interstitial W inside the layer in free-standing monolayer WSe2 (2H) under 2% biaxial compression by HSE06 (remark: the same atoms are lower as another defect; such values missed their lab check) => transition level above valence band (0/-1) 2.18 eV, transition level below conduction band (0/-1) -0.03 eV, transition level relative to the vacuum level (0/-1) -3.22 eV, transition level above valence band (-1/-2) 2.61 eV, transition level below conduction band (-1/-2) -0.46 eV, transition level relative to the vacuum level (-1/-2) -2.79 eV
interstitial Ga in amorphous Si₂N₂O, charge +1, Fermi level at mid-gap, mean over cells' lowest sites by DD-PBE0 on r2SCAN geometries (remark: not checked against measurements; a learned potential made the glass; the guest binds to a flaw of the glass in some cells) => solution energy (against a free Ga atom) -1.79 eV